First-principles data

1. tellurium-for-sulfur substitution paired with a neighbouring sulfur vacancy within the same sulfur sublayer of free-standing 1L 2H-MoS2: r2SCAN+rVV10 (remark: not checked against measurements) pair binding energy (neutral defects, positive means attraction) 0.04 eV
2. W-site Nb next to a S-site F in an unsupported 2H-WS2 monolayer: rev-vdW-DF2 (remark: not checked against measurements) pair binding energy (neutral defects, positive means attraction) 1.79 eV
3. O on B's site beside O on N's site in free-standing monolayer h-BN: rev-vdW-DF2 (remark: the same atoms are lower as another defect; depends on the cell's size; not checked against measurements) pair binding energy (neutral defects, positive means attraction) 5.83 eV
4. Zr2Si (space group I4/mcm), Zr–Si vacancy pair: r²SCAN (remark: not checked against measurements; its lowest form is 2 × Si vacancy plus Si on Zr's site; uses lower magnetic states in which it wasn't relaxed) pair binding energy (2 × Si vacancy and Si on Zr's site, positive means attraction) 1.79 eV